Simulation summary

Formula	Symmetry	Theory	Remark	Net moment [μB/atom]
Zn₃O	P3m1, no. 156	r2SCAN meta-GGA	-	0.00
ZrFe2Cu	R3m	r2SCAN meta-GGA	-	0.98
CoNiIr3In2	P63/mmc	r2SCAN meta-GGA	-	0.69
Sc₂W	P4/nmm, no. 129	r2SCAN meta-GGA	the magnetic order is undecided	0.58
SrZnGa₂S₅	P1, no. 1	r2SCAN meta-GGA	-	0.00
HoMnPS	P63mc	r²SCAN+rVV10	4f moments left out	0.00
Mn2FeF6	P42/mnm	r2SCAN meta-GGA	-	0.00
NiHfTe₄	Pmn2₁, no. 31	r²SCAN+rVV10	-	0.00
AgGaO₂	I-42d, no. 122	r²SCANh	-	0.00
TiTaO3	P-1	r²SCAN+U	-	0.00
Y₂Zn₂O₅	R-3m, no. 166	r2SCAN meta-GGA	-	0.00
MgCrRu₂	Fm-3m, no. 225	r2SCAN meta-GGA	the magnetic order is undecided	0.01
BeMnF₆	Cc, no. 9	r2SCAN meta-GGA	the magnetic order is undecided	0.38
Fe₃V₂O₈	P-1, no. 2	r²SCAN+U	-	0.23
Ni₂NbSi	Cm, no. 8	r2SCAN meta-GGA	-	0.00
NiBe₂	P-3m1, no. 164	r2SCAN meta-GGA	-	0.00
ThVO3N	C2/m	HSE06 hybrid DFT	-	0.00
AlSbO₃S	R-3, no. 148	r²SCAN+rVV10	-	0.00
kullerudite (NiSe₂)	-	r²SCAN+rVV10	-	0.00
Hg3(BH4)2Te2	P1	r²SCAN+rVV10	-	0.00
Cs₃NaRu₂O₈	P-3m1, no. 164	r2SCAN meta-GGA	-	0.00
Ba₃N₁₀	C2/m, no. 12	r2SCAN meta-GGA	-	0.00
CuSiO₃	Pnma, no. 62	r2SCAN meta-GGA	-	0.00
Mo5Si2	C2	r2SCAN meta-GGA	-	0.00
Cs₂SbBrCl₅	I4₁/amd, no. 141	HSEsol	-	0.00
MgNi₅As₄	P4₂mc, no. 105	r²SCAN+rVV10	-	0.00
Lu₈Cu₄Mn₃FeO₂₀	Pm, no. 6	r²SCAN+U	-	0.00
BaFe₂GeSe₆	C2/c, no. 15	r2SCAN meta-GGA	-	0.00
MoTcP₂	P-6m2, no. 187	DFT (PBEsol)	-	0.00
Zn₂TeS	Pna2₁, no. 33	r²SCAN+rVV10	-	0.00
CuGa₂Si₂N₅	Pna2₁, no. 33	r2SCAN meta-GGA	-	0.00
NiGeIrO6	P312	r²SCAN+U	the magnetic order is undecided	0.00